Simulation summary

HSE06 hybrid DFT run on tetragonal AcPaMo₂O₈ (I-4, no. 82) finished: calculated least direct gap = 2.04 eV
r2SCAN meta-GGA run on Ba5Hg (C2/m) finished: resistivity times mean free path along worst axis = 78.0 ×10⁻¹⁶ Ω m²
r2SCAN meta-GGA run on Mg8Ni2In3 (Cmmm) finished: interband ε2 (3 eV) = 10, interband ε2 (5 eV) = 2.4
r2SCAN meta-GGA run on TiNi6In (P-6m2) finished: formation energy = -0.20 eV per atom
r2SCAN meta-GGA run on LaY5Al6 (Immm) finished: permittivity at 633 nm (ε1) = -3.1, permittivity at 633 nm (ε2) = 32
r2SCAN meta-GGA run on tetragonal Ni₂Pd (I4/mmm, no. 139) finished: bulk modulus = 201 GPa
r2SCAN+rVV10 run on monoclinic CsAgBaCl₄ (P2₁/m, no. 11) finished: energy above hull = 54 meV/atom, cohesive energy = 3.74 eV/atom, density = 3.92 g/cm³
r2SCAN meta-GGA run on monoclinic SrFeOS (P2₁/m, no. 11) finished: largest spin moment within a sphere = 3.21 μB